* Fm-3m NiSi2(110) on P63/mmc MoTe2(0001): r2SCAN+rVV10 shortest distance across 3.19 Å, interface dipole 0.19 eV
* MgCu2(111)/NdGa2(0001) interface: r2SCAN+rVV10 work of separation 2.63 J/m², shortest distance across 2.53 Å, contact potential 0.15 eV